Computed values

Mg at the (114)[1-10] Σ9 STGB of bcc Mo (substituting for Mo, 4.75 solute atoms per nm²) was studied in PBEsol + Landauer transport (remark: the same calculation in r2SCAN missed its lab check on pure metals' clean boundaries; may not be converged), where its specific resistance added to the clean boundary's equals 0.239 fΩ m², its specific resistance equals 1.08 fΩ m², its mean electron reflection probability equals 57.7 % and its Landauer conductance per area equals 0.5354 ×10¹⁵ S/m².